First-principles data

formula & case & functional & remark & electric quadrupole coupling constant C_Q of the O-17 nucleus [MHz] & η$_{Q}$ \\
\hline
low-density a-InGaZnO$_{4}$ (ρ = 5.24 g/cm³) & O atom (bonded to 2 In and 1 Ga; 3.20 Å from the defect) at an O vacancy (charge +2; the missing O was bonded to 1 Ga and 2 Zn; nearest metals Zn at 1.9 Å, Zn at 2.0 Å, Ga at 2.2 Å, Zn at 3.3 Å and Ga at 3.5 Å) & DFT-r2SCAN & such values missed their lab check; a learned potential made the glass & 5.20 & 0.63 \\